Formula & Symmetry & Method & Energy of formation [eV per atom] \\
\hline
LiGaSe$_2$ & I$\bar{4}$2d, #122 & GGA-PBEsol & -0.89 \\